| crystal | space group | case | functional | remark | result |
|---|---|---|---|---|---|
| bare Si(100), with buckled dimers (p(2×2)) | - | Br atom (bonded to Si of the surface) of reacted TiBr4 (split into Br3Ti (on Si) and Br (on Si)), coverage 0.85 per nm² | r2SCAN on r2SCAN+rVV10 geometries | other products may be lower | Bader charge of Br (ground state) -0.69 e; Bader charge of Br (with the core hole, counting its charge) 0.02 e; adsorbate's gain of Bader electrons with the core hole (which overstates the charge transfer) 0.18 |
| hydroxylated monoclinic HfO2(-111), with 2.3 terminal OH and 2.3 bridging OH per nm² | - | Br atom (in Br2Hf; bonded to Hf) of the adsorbed product of the step O-H* + O-HfBr3* → (O)2HfBr2* + HBr (earlier: HfBr4 binds at O-H and loses Br as HBr), coverage 0.76 per nm² | r2SCAN on r2SCAN+rVV10 geometries | the product may have lower forms | Bader charge of Br (ground state) -0.62 e; Bader charge of Br (with the core hole, counting its charge) 0.13 e; adsorbate's gain of Bader electrons with the core hole (which overstates the charge transfer) 0.24 |
| amorphous Al2O3 surface at a coverage of 7.2 OH per nm² | - | Br atom (in Br3Si; bonded to Si; one of 3 alike) of reacted SiBr4 (split into Br3HOSi (with OH from the slab, with no bond to the surface) and Br (on Al)), adsorption density 0.90 nm⁻² | r2SCAN on r2SCAN+rVV10 geometries | one small patch, and a learned potential made the glass; the surface is metastable, as it has a lower form; other products may be lower | Bader charge of Br (ground state) -0.67 e; Bader charge of Br (with the core hole, counting its charge) 0.06 e; adsorbate's gain of Bader electrons with the core hole (which overstates the charge transfer) 0.11; range of the initial-state Br 3d5/2 shifts over the like atoms (highest less lowest) 0.27 eV |
| W | Im-3m | Br trapped at a vacancy, Br next to 14 W | r2SCAN | - | Bader charge of Br -0.64 e; Bader volume of Br 16.7 Å³ |
| clean RuAl(110) slab | - | Br atom (bonded to Si; one of 2 alike) of intact adsorbed SiBr4, adsorption density 1.00 nm⁻² | r2SCAN on r2SCAN+rVV10 geometries | at best metastable, as a reacted form is lower; a charge-transfer final state, so the main line may lie higher | Bader charge of Br (with the core hole, counting its charge) -0.06 e; adsorbate's gain of Bader electrons with the core hole (which overstates the charge transfer) 0.90 |
| Mo | Im-3m | Br trapped at a vacancy, Br next to 14 Mo | r2SCAN | - | Bader charge of Br -0.71 e; Bader volume of Br 17.3 Å³ |
| bare (111)-oriented copper surface | - | Br atom (bonded to Zr, and to 2 Cu of the surface; one of 2 alike) of intact adsorbed ZrBr4, adsorption density 1.14 nm⁻² | r2SCAN on r2SCAN+rVV10 geometries | - | Bader charge of Br (ground state) -0.56 e; Bader charge of Br (with the core hole, counting its charge) -0.02 e; adsorbate's gain of Bader electrons with the core hole (which overstates the charge transfer) 0.64 |
| gaseous bromine trifluoride (BrF3) | - | Br atom (bonded to 3 F), molecule in isolation | r2SCAN on r2SCAN+rVV10 geometries | - | Bader charge of Br (ground state) 1.53 e; Bader charge of Br (with the core hole, counting its charge) 1.75 e |